First-principles data

monoclinic CrTi2Te4 [C2/m], (1 1 0) surface, 7.2 Å thick film
functional: DFT (r2SCAN)
remark: doubtful
E_vac − E_F: 4.7 eV

InBiS, iodine replacing sulfur in a sheet, 1 in every 12 substituted
functional: hybrid DFT (HSE06)
remark: doubtful: a missing or small moment may come from starting with too little spin, or none
E_vac − E_F: 3.8 eV

orthorhombic CuGeO3 [Pmma], Ru substituting for Ge, 25% Ru
functional: hybrid DFT (HSE06)
remark: not the ground state; doubtful
total spin magnetic moment of the cell: 3.999 μB

monoclinic Cd3S2Se [Cc], (0 1 0) surface, 3.6 Å thick film
functional: HSEsol
valence band maximum below the vacuum level: 6.3 eV

monoclinic InAlGa2As2P2 [Pm]
functional: DFT (r2SCAN)
volume: 23 A^3/atom

MnCoGe [Pnma]
functional: DFT (PBEsol)
remark: doubtful: the average over energy may be far from the value at the Fermi level itself, and can even change the other way
electronic DOS in a window of about ±0.4 eV centered on the Fermi energy: 0.640 states/eV per atom

tetragonal Cu2MnSiS4 [I-42m], indium replacing silicon, 1 in every 5 substituted
functional: vdW-DF2
theoretical max. energy gap near E_F: 0.243 eV
theoretical E_LUMO − E_HOMO: 0.000 eV

trigonal MgLaNi2P2 [P-3m1], (11-20) surface, 4.0 Å thick film
functional: N12
theoretical electronic band gap: 0.0 eV

T′-La4Ni3O8
functional: v2-sregTM
electronic DOS in a window of about ±0.4 eV centered on the Fermi energy: 0.239 states/eV per atom

Nb2GaC MAX phase [P63/mmc], Li substituting for Ga, 1 in 8
functional: DFT (PBEsol)
electronic DOS in a window of about ±0.4 eV centered on the Fermi energy: 0.410 states/eV per atom

monoclinic Ti6C3N2 [C2/m]
functional: PET-OMat-S (machine-learned potential)
heat of formation: -1.3 eV per atom

tetragonal La2Ta2O5Se2 [I4/mmm], (1 0 1) surface, 4.0 Å thick film
functional: MACE-MPA-0 (machine-learned potential)
γ_surf: 0.6 J m⁻²

trigonal MgPb2S2Se [P-3m1], (10-10) surface, 14.0 Å thick film
functional: HISS
theoretical electronic band gap: 1.3 eV

tetragonal YCu2Ga2 [I4/mmm]
functional: r²SCAN+SOC
electronic DOS in a window of about ±0.4 eV centered on the Fermi energy: 0.447 states/eV per atom

orthorhombic FrLi2P [Pmmn]
functional: DFT (r2SCAN)
remark: doubtful
hole effective mass (harmonic mean over directions): 0.550 m_e

tetragonal Cs2AgCuBr5Cl [I4mm]
functional: DFT (PBEsol)
reflectance at 589 nm: 16.68 %
real refractive index (589 nm): 1.359
extinction coefficient κ (λ = 589 nm): 0.980
real refractive index (193 nm): 2.232
extinction coefficient κ (λ = 193 nm): 0.653